DFT results

In<sub>3</sub>AsSb<sub>2</sub> (010) (No. 44) (20.3 Å thin film) was studied in r2SCAN, where its ⟨d<sub>NN</sub>⟩ equals 2.713 Å, its film thickness (nucleus to nucleus) equals 18.67 Å and its shortest interatomic distance d<sub>min</sub> equals 2.623 Å. A sheet of MoSeTe (Pnma) (2 layers) was studied in r²SCAN+D3(BJ), where its ⟨d<sub>NN</sub>⟩ equals 2.589 Å, its geometric thickness (center to center of the outermost atoms) equals 10.71 Å and its average spacing between adjacent layers equals 6.960 Å.